Simulation summary

Ba1 Cu1 Dy1 Te3 in No. 63, for T = 300 K by r²SCAN+rVV10 -> lattice thermal conductivity along the a axis within a single 100 nm grain 1.9 W m-1 K-1, lattice thermal conductivity along the b axis within a single 100 nm grain 0.66 W m-1 K-1, lattice thermal conductivity along the c axis within a single 100 nm grain 1.1 W m-1 K-1
TaSe3 in P21/m, at 600 K by r²SCAN+rVV10 (remark: metallic, and in good metals electrons carry most of the heat; the lattice part leaves out scattering by electrons, so may be too high) -> lattice thermal conductivity along the a axis within a single 100 nm grain 0.88 W m-1 K-1, lattice thermal conductivity along the b axis within a single 100 nm grain 4.5 W m-1 K-1, lattice thermal conductivity along the c axis within a single 100 nm grain 0.88 W m-1 K-1
Ca9 F14 O2 in No. 147, for T = 300 K by r2SCAN meta-GGA -> lattice thermal conductivity along the a axis within a single 100 nm grain 2.3 W m-1 K-1, lattice thermal conductivity along the b axis within a single 100 nm grain 2.3 W m-1 K-1, lattice thermal conductivity along the c axis within a single 100 nm grain 2.3 W m-1 K-1
As1 Ga3 Se2 Te1 in No. 8, for T = 300 K by r²SCAN+rVV10 -> lattice thermal conductivity along the a axis within a single 100 nm grain 3.4 W m-1 K-1, lattice thermal conductivity along the b axis within a single 100 nm grain 6.1 W m-1 K-1, lattice thermal conductivity along the c axis within a single 100 nm grain 3.6 W m-1 K-1
In4S3 in Pnnm, at 300 K by r²SCAN+rVV10 -> lattice thermal conductivity along the a axis within a single 100 nm grain 0.47 W m-1 K-1, lattice thermal conductivity along the b axis within a single 100 nm grain 0.47 W m-1 K-1, lattice thermal conductivity along the c axis within a single 100 nm grain 1.0 W m-1 K-1
Cu1 Ga1 Hg2 Te4 in No. 121, for T = 300 K by r²SCAN+rVV10 -> lattice thermal conductivity along the a axis within a single 100 nm grain 1.1 W m-1 K-1, lattice thermal conductivity along the b axis within a single 100 nm grain 1.1 W m-1 K-1, lattice thermal conductivity along the c axis within a single 100 nm grain 0.65 W m-1 K-1
P14 Sr3 in No. 14, for T = 600 K by r2SCAN meta-GGA -> lattice thermal conductivity along the a axis within a single 100 nm grain 0.45 W m-1 K-1, lattice thermal conductivity along the b axis within a single 100 nm grain 0.33 W m-1 K-1, lattice thermal conductivity along the c axis within a single 100 nm grain 0.38 W m-1 K-1
CaZn(CO3)2 in R-3, at 600 K by r2SCAN meta-GGA -> lattice thermal conductivity along the a axis within a single 100 nm grain 2.3 W m-1 K-1, lattice thermal conductivity along the b axis within a single 100 nm grain 2.3 W m-1 K-1, lattice thermal conductivity along the c axis within a single 100 nm grain 1.7 W m-1 K-1
As3 N1 Sn2 Zn2 in No. 5, for T = 300 K by r2SCAN meta-GGA -> lattice thermal conductivity along the a axis within a single 100 nm grain 4.3 W m-1 K-1, lattice thermal conductivity along the b axis within a single 100 nm grain 4.7 W m-1 K-1, lattice thermal conductivity along the c axis within a single 100 nm grain 4.5 W m-1 K-1
ordered Mg0.25Cd0.5Zn0.25Te in No. 82, for T = 300 K by r²SCAN+rVV10 -> lattice thermal conductivity along the a axis within a single 100 nm grain 2.1 W m-1 K-1, lattice thermal conductivity along the b axis within a single 100 nm grain 2.1 W m-1 K-1, lattice thermal conductivity along the c axis within a single 100 nm grain 1.8 W m-1 K-1
Mg2GaSbN4 in Pmn21, at 600 K by r2SCAN meta-GGA -> lattice thermal conductivity along the a axis within a single 100 nm grain 17 W m-1 K-1, lattice thermal conductivity along the b axis within a single 100 nm grain 7.9 W m-1 K-1, lattice thermal conductivity along the c axis within a single 100 nm grain 12 W m-1 K-1
YCuZnAs2 in P3m1, at 300 K by r2SCAN meta-GGA -> lattice thermal conductivity along the a axis within a single 100 nm grain 2.9 W m-1 K-1, lattice thermal conductivity along the b axis within a single 100 nm grain 2.9 W m-1 K-1, lattice thermal conductivity along the c axis within a single 100 nm grain 1.1 W m-1 K-1
Cs1 Ge1 S3 Sc1 in No. 11, for T = 600 K by r²SCAN+rVV10 -> lattice thermal conductivity along the a axis within a single 100 nm grain 0.47 W m-1 K-1, lattice thermal conductivity along the b axis within a single 100 nm grain 1.4 W m-1 K-1, lattice thermal conductivity along the c axis within a single 100 nm grain 0.54 W m-1 K-1
Ba1 O3 Si1 in No. 15, for T = 600 K by r2SCAN meta-GGA -> lattice thermal conductivity along the a axis within a single 100 nm grain 1.1 W m-1 K-1, lattice thermal conductivity along the b axis within a single 100 nm grain 1.1 W m-1 K-1, lattice thermal conductivity along the c axis within a single 100 nm grain 1.4 W m-1 K-1
Hf1 Mg1 N2 in No. 62, for T = 600 K by r2SCAN meta-GGA -> lattice thermal conductivity along the a axis within a single 100 nm grain 4.5 W m-1 K-1, lattice thermal conductivity along the b axis within a single 100 nm grain 9.3 W m-1 K-1, lattice thermal conductivity along the c axis within a single 100 nm grain 3.3 W m-1 K-1
Ga2 Se1 Si1 in No. 122, for T = 600 K by r2SCAN meta-GGA -> lattice thermal conductivity along the a axis within a single 100 nm grain 3.4 W m-1 K-1, lattice thermal conductivity along the b axis within a single 100 nm grain 3.4 W m-1 K-1, lattice thermal conductivity along the c axis within a single 100 nm grain 3.0 W m-1 K-1